First-principles data

Ca₃PtSn₃Ge₂ in P6̄2m, no. 189 by DFT-r2SCAN → nearest-neighbour Pt–Sn distance 2.85 Å, nearest-neighbour Sn–Ge distance 2.90 Å, nearest-neighbour Ca–Pt distance 3.07 Å